La2IrGe3 (space group Fmmm) by r2SCAN+rVV10 -> magnetic moment 0.00 μB per atom
germanium diselenide (space group P4_2/nmc) by HSE06+D3 -> magnetic moment 0.00 μB per atom